DFT results

RP Sr3Ti2O7 (film with 0% equibiaxial strain in the (001) plane, I4/mmm symmetry, Ruddlesden-Popper prototype cell axes, a ≤ b) was studied in PBEsol (remark: the same calculation in r2SCAN+rVV10 missed its lab check; r2SCAN+rVV10 missed a lab check of how strain shifts anatase's soft mode), where its a-axis soft-mode contribution normalized to the a-axis ionic dielectric constant equals 0.56 and its soft-mode fraction of the ionic dielectric constant along b equals 0.56.
the perovskite phase of BaSnO3 (biaxially strained (111) film, ε = 0%, space group R-3c, pseudo-cubic frame with a ≤ b ≤ c) was studied in PBEsol (remark: the same calculation in r2SCAN+rVV10 missed its lab check; its symmetry isn't settled; the gap is narrow, which makes responses unsure; r2SCAN+rVV10 missed a lab check of how strain shifts anatase's soft mode), where its a-axis soft-mode contribution normalized to the a-axis ionic dielectric constant equals 0.37, its soft-mode fraction of the ionic dielectric constant along b equals 0.37 and its Δε_soft/ε_ion along c equals 0.37.
perovskite SrTiO3 ((110) film clamped to the lattice of SrVO3, space group Imma, pseudocubic axes a ≤ b) was studied in LDA (remark: the same calculation in r2SCAN+rVV10 missed its lab check; functionals disagree on whether it's polar; r2SCAN+rVV10 missed a lab check of how strain shifts anatase's soft mode; omits the quantum motion that keeps real SrTiO3 non-polar), where its a-axis soft-mode contribution normalized to the a-axis ionic dielectric constant equals 0.50 and its soft-mode fraction of the ionic dielectric constant along b equals 0.50.
a (001)-oriented anatase TiO2/GeO2 superlattice (period of 1 + 1 cation planes, relaxed to zero stress, I-4m2 symmetry, axes a ≤ b referred to the ideal anatase cell) was studied in PBEsol (remark: the same calculation in r2SCAN+rVV10 missed its lab check), where its a-axis soft-mode contribution normalized to the a-axis ionic dielectric constant equals 0.53 and its soft-mode fraction of the ionic dielectric constant along b equals 0.53.